First-principles data

Crystal  Symmetry  Functional  Result
CrF<sub>10</sub>Mn<sub>3</sub>  P-1  PBE  ρ 3.54 g/cm3; ΔE vs. competing phases -7 meV/atom; crystal binding energy relative to isolated atoms 4.42 eV atom⁻¹
BiIn<sub>2</sub>Te<sub>2</sub>  R-3m  r²SCAN+rVV10  ρ 6.44 g/cm3; ΔE vs. competing phases 21 meV/atom; crystal binding energy relative to isolated atoms 2.91 eV atom⁻¹; DOS(E<sub>F</sub>) 0.02 per eV per atom